Simulation summary

Formula; System; Method; Remark; Lowest eigenvalue of the elastic dipole tensor in charge state +1, with the Fermi level at the VBM (positive for lattice expansion) [eV]; Elastic dipole tensor, middle principal component, q = +1, EF at VBM, positive if the defect expands the lattice [eV]; Largest principal value of the elastic dipole tensor in charge state +1 with the Fermi level at the VBM (positive for lattice expansion) [eV]
baddeleyite-type hafnium oxide; (S(O)–N(O)) defect complex, global-minimum configuration found for each charge state; DD-r2SCAN; not checked against measurements; 3.5; 11.5; 20.5